Computed values

With r²SCAN, we obtain for K2H3PO8Se(1 0 0) in No. 7 a surface energy of 0.30 J/m2.
With r²SCAN, we obtain for PdRuZr4(3 3 2) in No. 97 a work function of 3.81 eV.